Formula; Symmetry; System; Theory; V/N [Å³ per atom]
Ti3P-type Ta3Si; -; +1.6% axial strain in the [001] direction; GGA-PBEsol; 16.6
H4InNF4; I4/mcm; -; DFT-LDA; 10.0
Cd4SeTe3; P3m1; biaxial ε∥ = -1%, (0001) plane; bond-order (force field); 31.9
TiZrBa2O6; P4mm; initial structure: P4mm; PET-MAD-S 1.6 (machine-learned potential); 13.9
NbTaLi2O6; R3; -; PET-OMat-S+D3(BJ) (machine-learned potential); 10.6
PdK2F4; P4/mmm; -; PET-MAD-S 1.6 (machine-learned potential); 18.1
Sn4Pt4Eu; P63/mmc; -; PBE+U; 22.6
RePb2LiO6; Fm-3m; -; GGA-PBEsol; 12.2